DFT results

* gas-phase reaction BH2(OiPr) → BH2(OH) + propene: ωB97M(2)//PBE0-D3(BJ) (remark: not checked against measurements) ΔrH(298 K) 71.5 kJ/mol
* the gas-phase reaction CoCp(CO)2 + H2 → CoH(CO)2 + CpH: PBE0-D3(BJ) (remark: not checked against measurements; a ground state's spin is unsure) ΔrH(298 K) 204.7 kJ/mol, reaction entropy at 298 K and 1 bar 90 J/(mol K)
* the gas-phase ligand exchange GeCl4 + SiH3N(CH3)2 → GeCl3N(CH3)2 + SiH3Cl: PBE0-D3(BJ)//ωB97X-D3(BJ) (remark: not checked against measurements) reaction enthalpy ΔHr (298 K) -10.9 kJ/mol
* gas-phase reaction Pt(CH3)3Cp → Pt(CH3)2Cp + CH3: CCSD(T)//PBE0-D3(BJ) (remark: not checked against measurements) heat of reaction, ΔH, at 298 K 225.7 kJ/mol